Compound & Symmetry & System & Functional & Remark & Formation energy [eV] \\
\hline
Sn4GeS4Se & Cm & neutral Ge interstitial, 30-atom cell, from the pure elements & OFR2 & doubtful: it includes the strain energy of another functional's geometry & 2.2 \\